DFT results

- α-cristobalite SiO2(101) with 4.9 single silanols per nm², Cl atom (in ClSb; bonded to Sb; accepting an H bond from O) of the adsorbed product of the step O-SbCl2* + H → O-SbCl* + HCl (earlier: SbCl3 binds at O-H and loses Cl as HCl), coverage 0.61 per nm²: r2SCAN+rVV10 (remark: the product may have lower forms) bond length Cl-Sb 2.41 Å, hydrogen-bond length from H to its acceptor (accepted from O) 2.52 Å, height above the adsorbate-free surface's top heavy atom 2.0 Å